## amorphous In-Zn-O with In:Zn = 5:1, In atom (bonded to 6 O; 2.95 Å from the defect) at interstitial H (charge +1; as a hydroxyl; nearest metals In at 2.5 Å, In at 2.6 Å, In at 2.7 Å, In at 2.8 Å and Zn at 2.9 Å)
HSE06 on r²SCAN geometries results
remark: such values missed their lab check, which had only other elements; a learned potential made the glass
¹¹⁵In NMR quadrupolar coupling parameter C_Q: 103 MHz